[PBE] Pd2Ni5 [Immm], in the unit cell of Fe2Ni5: density of states within about 0.2 eV of the Fermi energy = 1.502 states/eV per atom, spin polarization near the Fermi level = -75.48 %, maximum atom-resolved spin moment = 0.731 μB